First-principles data

When a surface Co atom (bonded to H and 9 Co, and to Ge of the adsorbate; 0.1 Å above the adsorbate-free surface's top heavy atom; one of 2 alike) beside the adsorbed product of the step GeH4 → GeH3* + H* on Co(0001) (clean surface) (θ = 1.19 nm⁻²) is calculated with r2SCAN ΔSCF on r2SCAN+rVV10 geometries (remark: its lab check passed, but had no case like this; the product may have lower forms; about the mean of a spin-split line), the cobalt 2p3/2 core-electron binding energy shift (ΔCEBE) from the same level in the substrate is -0.02 eV, the Co 2p3/2 XPS shift due to initial-state effects, measured from the substrate's own peak is -0.18 eV and the Co 2p3/2 final-state shift vs. the substrate line is 0.16 eV.